| compound | system | method | remark | result |
|---|---|---|---|---|
| SiO2 on (001) silicon (model 4) | Si dangling bond (backed by three Si, a centre of the Pb family) near the interface, 1.3 Å into the Si from interface 1, total charge 0, reaction: Si• + H2 → Si-H + H | DFT (r2SCAN) | one path at one site in one model; the released atom ends up bonded, not free; the same calculation in HSE06 missed its lab check | relative energy of the initial state (zero: separated neutral dangling bond and H2 gas molecule) 0.40 eV; energy at the top of the minimum-energy path relative to the unreacted neutral dangling bond and isolated H2 0.93 eV; final-state energy on the reaction path, measured from the unreacted neutral dangling bond and isolated H2 0.53 eV; reaction energy for infinitely separated reactants and products 1.23 eV |
| O_3≡Si• defect near the interface of SiO2 on the polar faces of 4H-SiC | 4.6 Å into the amorphous SiO2 from interface 1, the Si face, (0001), of 4H-SiC against SiO2, total charge 0, reaction: Si• + H2 → Si-H + H | DFT (r2SCAN) | one path at one site in one model; the same calculation in HSE06 missed its lab check | relative energy of the initial state (zero: separated neutral dangling bond and H2 gas molecule) -0.01 eV; energy at the top of the minimum-energy path relative to the unreacted neutral dangling bond and isolated H2 0.44 eV; final-state energy on the reaction path, measured from the unreacted neutral dangling bond and isolated H2 0.35 eV; reaction energy for infinitely separated reactants and products 0.41 eV |
| a Si dangling bond (backed by two Si and one O) near the interface of HfO2/SiO2 on Si(001) | 0.5 Å into the Si from interface 4, the lower (001) face of Si against SiO2, total charge 0, reaction: Si• + H2 → Si-H + H | hybrid DFT (HSE06) | one path at one site in one model; the released atom ends up bonded, not free; this method missed its lab check | relative energy of the initial state (zero: separated neutral dangling bond and H2 gas molecule) -0.11 eV; energy at the top of the minimum-energy path relative to the unreacted neutral dangling bond and isolated H2 0.91 eV; reaction energy for infinitely separated reactants and products 0.89 eV |